Computed values

Q: What does r2SCAN give for F at the Σ5 (310)[001] symmetric tilt grain boundary in bcc Mo (1.27 solute atoms per nm²) (remark: this method missed its lab check)?
A: The segregation energy at the most favorable segregation site, referenced to the lowest-energy bulk Mo site (negative means segregation is favorable) is -2.37 eV.